When BaIrV₂O₈ (P3̄) is calculated with r2SCAN meta-GGA, the hole mass (in the ab plane) is 3.3 m_e. When lithium manganese(III,IV) oxide (C2/m) is calculated with r2SCAN+U, the hole mass (at 24° from the normal to the ab plane) is 1.1 m_e, the hole mass (along b) is 3.5 m_e and the hole mass (at 4° from [10−1]) is 20 m_e. We ran r2SCAN+rVV10 on C5H5F3N2O3 (P21/c) and found that its hole mass (along a) is 2.8 m_e, its hole mass (normal to the ab plane) is 31 m_e and its hole mass (along b) is 42 m_e. We ran r2SCAN+rVV10 on Tl₂ReBr₄Cl₂ (C2/m) and found that its hole mass (at 6° from c) is 1.4 m_e, its hole mass (along b) is 2.9 m_e and its hole mass (at 6° from the normal to the bc plane) is 5.6 m_e. We ran r2SCAN+U on MgNiO₃ (R3̄) and found that its hole mass (in the ab plane) is 4.6 m_e and its hole mass (along c) is 5.6 m_e. We ran r2SCAN+rVV10 on RbMnPuS₃ (Cmcm) and found that its hole mass (along a) is 0.42 m_e, its hole mass (along c) is 4.3 m_e and its hole mass (along b) is 25 m_e. We ran r2SCAN meta-GGA on Er₂Ti₂O₅S₂ (I4/mmm) and found that its hole mass (in the ab plane) is 0.53 m_e. When α-anhydrous magnesium chloride (R3̄m) is calculated with r2SCAN+rVV10, the hole mass (in the ab plane) is 5.6 m_e and the hole mass (along c) is 0.67 m_e. We ran r2SCAN+U on CsLiUBr₆ (P3̄1c) and found that its hole mass (in the ab plane) is 12 m_e. When Sr₃H₅At (Cmcm) is calculated with r2SCAN meta-GGA, the hole mass (along a) is 0.63 m_e, the hole mass (along c) is 0.79 m_e and the hole mass (along b) is 4.8 m_e. We ran r2SCAN+U on Ni₂FeSbO₆ (R3) and found that its hole mass (in the ab plane) is 4.8 m_e and its hole mass (along c) is 48 m_e. We ran r2SCAN+U+rVV10 on Bi₂NiF₈ (C2/m) and found that its hole mass (along b) is 2.8 m_e, its hole mass (at 21° from [101]) is 16 m_e and its hole mass (at 23° from [10−1]) is 25 m_e. We ran r2SCAN+rVV10 on diboron trioxide (R3̄c) and found that its hole mass (in the ab plane) is 1.3 m_e. We ran r2SCAN+rVV10 on AlGeBr₅ (Cc) and found that its hole mass (at 4° from [10−1]) is 0.50 m_e, its hole mass (at 11° from [101]) is 1.1 m_e and its hole mass (along b) is 8.5 m_e. When TiSiTe₃ (R3̄) is calculated with r2SCAN+rVV10, the hole mass (in the ab plane) is 1.9 m_e and the hole mass (along c) is 25 m_e. We ran r2SCAN+rVV10 on ordered CaTe₀.₂₅Se₀.₇₅ (P2/c) and found that its hole mass (at 8° from the normal to the ab plane) is 0.46 m_e, its hole mass (at 8° from a) is 0.86 m_e and its hole mass (along b) is 0.89 m_e. We ran r2SCAN+rVV10 on KCu₂OsBr₈ (P1̄) and found that its hole mass (at 4° from [111]) is 1.8 m_e and its hole mass (at 10° from b) is 23 m_e. We ran r2SCAN meta-GGA on Li6CuO4 (P42/nmc) and found that its hole mass (in the ab plane) is 2.6 m_e and its hole mass (along c) is 35 m_e. We ran r2SCAN+rVV10 on ordered W₀.₂₅Mo₀.₇₅Te₀.₅Se₁.₅ (P3m1) and found that its hole mass (in the ab plane) is 0.64 m_e. When FeV(PO₄)₂F₂ (P1̄) is calculated with r2SCAN+U, the hole mass (at 4° from [01−1]) is 1.4 m_e, the hole mass (at 22° from [1−1−1]) is 13 m_e and the hole mass (at 12° from [111]) is 20 m_e. We ran r2SCAN meta-GGA on Hf₂TiPt₄Sb₄ (I4̄2m) and found that its hole mass (in the ab plane) is 0.30 m_e. We ran r2SCAN+rVV10 on K₂TiBr₄Cl₂ (C2/m) and found that its hole mass (along b) is 0.73 m_e, its hole mass (along c) is 1.0 m_e and its hole mass (normal to the bc plane) is 32 m_e. When Li₃MnO₂F₂ (Cmmm) is calculated with r2SCAN+U, the hole mass (along c) is 3.5 m_e, the hole mass (along b) is 7.1 m_e and the hole mass (along a) is 14 m_e. When Fr2CuMnS4 (Fddd) is calculated with r2SCAN+rVV10, the hole mass (along a) is 0.34 m_e, the hole mass (along c) is 7.1 m_e and the hole mass (along b) is 31 m_e.